(0001)-oriented ruthenium with 11.9 × 10¹⁴ oxygen atoms/cm² added to its bare surface, recoil ejection of O from the surface, topmost O, bonded to 3 Ru atoms of the slab, initial velocity along the outward normal, 0.76 nm² supercell, T = 0 K by r²SCAN+rVV10 on r²SCAN geometries (remark: the same calculation in r2SCAN missed its lab check on differences between elements' cohesive energies) => ΔE for removal of neutral O to infinity (all atoms frozen) 5.20 eV